DFT results

PBEsol on HSE06 geometries run on 3C-gallium monophosphide, Pt dopant on a Ga site (PtGa), charge -2, spin 1/2, about Cs symmetry, nucleus: P with 3 Ga at 2.31 to 2.32 Å and 1 Pt at 2.33 Å, 2.33 Å from the atom with the most spin (remark: the isotropic part lacks core polarization; in a test radical the isotropic part was over 25% off the all-electron value) finished: isotropic ³¹P hyperfine coupling a = -11.1 MHz, axial ³¹P hyperfine coupling b (A∥ = a + 2b) = 5.39 MHz